Within optB86b-vdW, a freestanding sheet of copper tin oxide CuSnO2 (remark: doubtful) is found to have a work function φ of 5.45 eV. Within DFT-PBE, a freestanding sheet of tantalum selenide TaSe2 is found to have a work function φ of 4.54 eV. Within DFT (LDA), a sheet of CuO is found to have a work function φ of 5.51 eV. Within DFT-r2SCAN, a freestanding sheet of tantalum sulfide TaS2 is found to have a work function φ of 6.06 eV. Within DFT-PBEsol, a freestanding sheet of manganese chromium oxide MnCrO4 is found to have a work function φ of 7.03 eV. A freestanding sheet of cobalt chloride CoCl2 (+2.4% biaxial strain in its plane) was studied in DFT (LDA), where its work function φ equals 5.98 eV. Within DFT-PBE, a freestanding sheet of ordered GeSTe0.5Se0.5 (+0.8% biaxial strain in its plane) (remark: doubtful) is found to have a work function φ of 4.98 eV. Within DFT-PBE, a freestanding sheet of ordered W0.5Mo0.5Te2 is found to have a work function φ of 4.39 eV. A freestanding sheet of zirconium telluride ZrTe2 was studied in rSCAN, where its work function φ equals 4.97 eV. A freestanding sheet of CrBi2S2Te2 (+3% biaxial strain in its plane) was studied in DFT-PBE (remark: doubtful), where its work function φ equals 4.22 eV. A freestanding sheet of InSbTe3 was studied in rev-vdW-DF2, where its work function φ equals 5.13 eV. Within DFT-PBEsol, a freestanding sheet of titanium tin selenide TiSnSe4 (on the lattice of HfSnSe4) is found to have a work function φ of 5.92 eV. A freestanding sheet of ordered InSbSe1.5Te1.5 was studied in DFT-PBE (remark: doubtful), where its work function φ equals 5.41 eV. Within DFT (LDA), a freestanding sheet of SnSeTe (on the lattice of MoSeTe) (remark: doubtful) is found to have a work function φ of 5.35 eV. A freestanding sheet of SbGaSe2Te was studied in DFT-PBE, where its work function φ equals 5.36 eV. A freestanding sheet of niobium sulfide NbS2 was studied in DFT (LDA), where its work function φ equals 6.27 eV. A freestanding sheet of vanadium selenide VSe2 was studied in DFT-PBEsol, where its work function φ equals 5.04 eV. Within MS2, a freestanding sheet of HfSeTe (on the lattice of VSeTe) (remark: doubtful) is found to have a work function φ of 4.97 eV. Within DFT-PBEsol, a freestanding sheet of palladium tantalum niobium telluride PdTaNbTe6 is found to have a work function φ of 4.72 eV. A freestanding sheet of palladium niobium telluride PdNb2Te6 was studied in rev-vdW-DF2, where its work function φ equals 4.81 eV. A freestanding sheet of SiTe2 was studied in WC (remark: doubtful), where its work function φ equals 4.76 eV. Within DFT-PBEsol, a freestanding sheet of ZrTaS2Te2 is found to have a work function φ of 4.73 eV. A sheet of Nb2CO2 (+2% biaxial strain in its plane) was studied in DFT-PBEsol, where its work function φ equals 5.65 eV. A freestanding sheet of molybdenum rhenium telluride MoReTe4 was studied in DFT (LDA), where its work function φ equals 4.51 eV.